Pbcn HfO2, relaxed lattice, no epitaxial constraint
functional: r2SCAN+rVV10
effective coordination number of Hf: 5.9
mean bond length of Hf: 2.081 Å
effective coordination number of O: 2.9
mean bond length of O: 2.081 Å